First-principles data

the gas-phase ligand exchange SiHF3 + SiH4 → SiH2F2 + SiH3F by r2SCAN-D4//ωB97X-D3(BJ) (remark: not checked against measurements) → reaction enthalpy at 298 K 39.1 kJ/mol
monoclinic ZrO2 (space group P21/c), interstitial N, net spin 0 μB at charge +1 and 1 μB at charge 0, in a metastable form at charge +1 by DD-r2SCAN (remark: a lower electronic state was found; one charge is never the lowest (negative U); such values missed their lab check) → relaxation energy (charge +1, from the geometry of charge 0) 2.09 eV
α-Al2O3, Zr–Ga complex (Zr_Al–Ga_Al), charge 0, spin 1/2, about C1 symmetry, nucleus: O with 3 Al at 1.82 to 1.94 Å and 1 Zr at 2.09 Å, 2.09 Å from the atom with the most spin by r2SCAN on HSE06 geometries (remark: this charge is never the stable one) → quadrupole coupling eQVzz/h of ¹⁷O -2.68 MHz, net spin on the atom (in its Voronoi cell) 0.062 electrons
an O vacancy near the interface of amorphous La2O3 on amorphous HfO2, 2.3 Å into the amorphous La2O3 from interface 1, at a site bonded to 4 La by HSE06 (remark: one site in one model) → net spin moment (charge state 0) 0.00 μB, shortest distance across the vacancy, La-La (charge state 0) 3.57 Å
AlN (space group F-43m), in tension along [100], other stresses relaxed by r2SCAN (remark: past the first instability in r2SCAN) → strain energy (at 37.5% tensile strain) 1137.6 meV/atom, strain energy (at 40% tensile strain) 1280.1 meV/atom, strain energy (at 42.5% tensile strain) 1425.9 meV/atom, strain energy (at 45% tensile strain) 1573.8 meV/atom, strain energy (at 47.5% tensile strain) 1722.8 meV/atom, strain energy (at 50% tensile strain) 1871.6 meV/atom
Ir(111), with a quarter layer of O in fcc hollows (2×2), band of the C-C stretch of CH bonded to two C and Ru (mixed with the bend of CH bonded to two C and Ru; the 4th highest in wavenumber of 4 such; one mode per cell) at the reacting site after the step Ru(EtCp)2 → C14H17Ru* + H* (Ru(EtCp)2 dissociates at a C-H bond of an ethyl's CH3), 1.0 nm² cell by rev-vdW-DF2 (remark: the product may have lower forms) → mean length of the stretching bonds 1.435 Å
subsurface interstitial F under the Si/Ti-terminated Ti5Si3(0001) surface, the most weakly bound atom of an adsorbed layer of 10.4 F atoms/nm² (5 per cell), with the others left on the surface, most stable site 2.15 to 4.3 Å deep by rev-vdW-DF2 → height of F above the clean surface's top atoms -3.90 Å, distance from F to the nearest Ti 2.27 Å, distance from F to the nearest other F of the layer 4.97 Å, Bader charge of F -0.87 e
gaseous Hnacnac, name: N,N'-dimethyl-2,4-pentanediimine (enamine) by binary-encounter-Bethe (BEB) theory on G0W0 levels//ωB97X-D3(BJ) (remark: not checked against measurements) → total electron-impact ionization cross section at 50 eV 23.4 Å², total electron-impact ionization cross section at 70 eV 24.7 Å², total electron-impact ionization cross section at 100 eV 23.9 Å², total electron-impact ionization cross section at 200 eV 18.9 Å², total electron-impact ionization cross section at 500 eV 11.0 Å², total electron-impact ionization cross section at 1000 eV 6.66 Å²
O-elimination step cyclo[C(CH2O)CHCHCHCH]* → cyclo[C(CH2)CHCHCHCH]* + O* on an Pt(111) slab by RPBE//rev-vdW-DF2 → activation barrier from the adsorbed reactant 0.96 eV
clean MgO(100) surface, Co atom (bonded to 7 C) of intact adsorbed CoCp(CO)2, areal coverage of 0.71 per square nanometer by r2SCAN on r2SCAN+rVV10 geometries → Bader charge of Co (ground state) 0.56 e
COOH adsorbed on Mo(321) precovered with 1.2 PhEt per nm², 1.67 nm² cell, PhEt: ethylbenzene by r2SCAN+rVV10//rev-vdW-DF2 (remark: the same calculation in rev-vdW-DF2 missed its lab check on clean surfaces) → formation energy (against H2O(g), CH4(g) and H2(g)) 0.36 eV
aqueous cleavage of the Ge-O bond of Ge(GeH3)3-OH (a cluster model of germanium) by acid hydrolysis with H3O⁺, 3 added explicit waters, c(etchant) = 1 mol/L, along the associative path by ωB97M-V/C-PCM//B3LYP-D4 (remark: this method missed its lab check; the vibrations don't confirm a saddle) → Gibbs energy barrier at 25 °C (largest rise from the reactants or any minimum reached first) 40.0 kJ/mol, log10 of the Eyring rate per bond in s⁻¹ (25 °C, 1 mol/L of etchant) 5.8
GaN (hexagonal, P63mc) with 6.25% P occupancy on the N site (2.7×10²¹ cm⁻³), neutral dopants arranged periodically, fixed undoped r2SCAN cell, without spin-orbit interaction by TASK on r2SCAN geometries (remark: not checked against measurements; the valence band edge is ill-defined) → calculated mean energy of the impurity band in the gap (above the valence band edge) 0.33 eV, calculated bottom of the impurity band in the gap (above the valence band edge) -0.27 eV, calculated top of the impurity band in the gap (above the valence band edge) 0.84 eV, filling of the impurity band in the gap 100 %, share on P of the impurity band in the gap 28 %, share on P's neighbors of the impurity band in the gap 24 %
H_i defect in amorphous In-Ti oxide, cation ratio In:Ti = 5:1, q = +1, hydroxyl with O–Ti = 1.98 Å and O–In = 2.07 Å, next O at 1.99 Å from H by r2SCAN (remark: a learned potential made the glass; this method's wavenumbers just missed their lab check) → harmonic O-H stretch wavenumber 3472 cm-1, O-H bond length 0.979 Å, Bader charge of H 0.63 e
α-cristobalite SiO2(101) with 4.9 single silanols per nm², band of the O-H stretch of hydrogen-bonded OH bonded to Si (the highest in wavenumber of 4 such; one mode per cell) at the reacting site before the step Si-O-H* + HfCl4 → Si-O-HfCl3* + HCl (earlier: SiCl4 binds at O-H and loses Cl as HCl, then H2O replaces the grafted group's Cl with OH, releasing HCl (three times)), 1.6 nm² cell by rev-vdW-DF2 → mean length of the stretching bonds 0.982 Å
gaseous Ir(acac)(cod), name: (acetylacetonato)(1,5-cyclooctadiene)iridium by G0W0@ωB97X-D3(BJ)//ωB97X-D3(BJ) (remark: not checked against measurements) → binding energy of occupied level 1 (counted from the highest, with levels of like energy grouped) 6.9 eV, binding energy of occupied level 2 (counted from the highest, with levels of like energy grouped) 7.5 eV, binding energy of occupied level 3 (counted from the highest, with levels of like energy grouped) 8.1 eV, binding energy of occupied level 4 (counted from the highest, with levels of like energy grouped) 8.2 eV, binding energy of occupied level 5 (counted from the highest, with levels of like energy grouped) 9.0 eV, binding energy of occupied level 6 (counted from the highest, with levels of like energy grouped) 9.2 eV
a single Co adatom on bare WC(0001), ending in W by r2SCAN+rVV10 (remark: this method missed its lab check on barriers) → hopping diffusion barrier in the easiest direction 0.403 eV
IrCl3 adsorbed on an IrSi(011) slab (axes b < a < c), Si-terminated and precovered with 7.6 Si per nm², supercell area of 1.57 nm² by rev-vdW-DF2 (remark: an adsorbed state may be short-lived; it may split as it lands) → net Bader charge on the adsorbate -2.00 e, work function change on adsorption 0.65 eV, highest harmonic wavenumber of the adsorbate 302 cm-1
gas-phase dissociative ionization e⁻ + ScCl2(SMe) → ScCl2 + SMe⁺ (rearranged) + 2 e⁻ by B2GP-PLYP-D3(BJ)//ωB97X-D3(BJ) (remark: not checked against measurements) → thermochemical threshold energy at 0 K 11.79 eV
interstitial H near the interface of SiO2 on Si0.5Ge0.5(001) strained to Si, 0.6 Å into the amorphous SiO2 from interface 1, bonded to 1 Si at charge +1, bonded to 1 Si at charge -1 by TASK (remark: one site in one model; includes a wider rearrangement of the stack; its rebonding leaves an atom further out short of a bond; the same calculation in HSE06 missed its lab check) → transition level above valence band of Si0.5Ge0.5 (+1/0) 0.09 eV, transition level above valence band of Si0.5Ge0.5 (0/-1) 0.63 eV
diamond cubic Si (space group Fd-3m), Au on Si's site next to interstitial Cr, charge +1, spin 1, about C3v symmetry, nucleus: Cr with 9 Si at 2.49 to 2.77 Å and 1 Au at 2.59 Å, part of the defect and with the most spin by PBEsol on HSE06 geometries (remark: may be spin-contaminated) → net spin on the atom (in its Voronoi cell) 2.534 electrons
single Hf atom on Se-deficient freestanding monolayer 1T-HfSe2, with a closest pair of Se atoms removed from the top and bottom surfaces by HSE06+rVV10 on r2SCAN+rVV10 geometries (remark: the same calculation in r2SCAN+rVV10 missed its lab check; the empty opening is metastable) → binding energy (at its deepest site, against the free atom, positive if bound) 5.28 eV, energy relative to the free atom (at the transition state for passing through) -4.03 eV, energy relative to an adatom on the pristine sheet (at its deepest site) -0.79 eV, energy relative to an adatom on the pristine sheet (at the transition state for passing through) 0.46 eV
monoclinic Al7BN8 (space group Cm), W dopant on a B site (W_B), chemically ordered alloy by DD-RSH-CAM (remark: spin-orbit coupling matters here, and is left out; not converged with the cell's size; less sure for a partly filled d or f shell; the carriers may be the host's own; a charge may not be stable) → transition level above valence band (-1/-3) 5.58 eV, transition level below conduction band (-1/-3) 0.32 eV
hexagonal VSi2 (space group P6222), P bound to the V vacancy, P with 8 Si and 4 V neighbors, one Si having left its site to become an antisite on the V sublattice, including vacancy formation, P and V chemical potentials from gaseous P2 and pure V by r2SCAN (remark: not checked against measurements) → solution energy (without zero-point energy) 3.45 eV, solution energy (with zero-point energy) 3.49 eV